## Sr$_{5}$Cu$_{2}$Zn$_{5}$ (C2/m, no. 12)
DFT (r2SCAN) results
average QTAIM charge of Sr: 1.28 e
average QTAIM charge of Cu: -0.87 e
average QTAIM charge of Zn: -0.93 e

## Y$_{4}$CuGa$_{12}$ (Im$\bar{3}$m, no. 229)
DFT (r2SCAN) results
average QTAIM charge of Y: 1.54 e
average QTAIM charge of Cu: -0.32 e
average QTAIM charge of Ga: -0.49 e

## W2MoTe4Se2 (P3m1)
r2SCAN+rVV10 results
average QTAIM charge of W: 0.96 e
average QTAIM charge of Mo: 0.65 e
average QTAIM charge of Te: -0.33 e
average QTAIM charge of Se: -0.62 e

## Li2TlIO6 (R3)
DFT (r2SCAN) results
average QTAIM charge of Li: 0.90 e
average QTAIM charge of Tl: 1.73 e
average QTAIM charge of I: 3.63 e
average QTAIM charge of O: -1.20 e

## BaLaPuO6 (P-31c)
r2SCAN+U results
average QTAIM charge of Ba: 1.68 e
average QTAIM charge of La: 2.16 e
average QTAIM charge of Pu: 2.73 e
average QTAIM charge of O: -1.10 e

## Zr$_{4}$NbPd$_{3}$ (P4/mmm, no. 123)
DFT (r2SCAN) results
average QTAIM charge of Zr: 1.26 e
average QTAIM charge of Nb: -0.66 e
average QTAIM charge of Pd: -1.47 e

## Y4Zn2GaAl (R-3m)
DFT (r2SCAN) results
average QTAIM charge of Y: 1.44 e
average QTAIM charge of Zn: -1.20 e
average QTAIM charge of Ga: -1.81 e
average QTAIM charge of Al: -1.52 e

## C$_{10}$H$_{12}$N$_{4}$O$_{3}$ (P2$_{1}$, no. 4)
r2SCAN+rVV10 results
average QTAIM charge of C: 0.58 e
average QTAIM charge of H: 0.16 e
average QTAIM charge of O: -1.17 e
average QTAIM charge of N: -1.05 e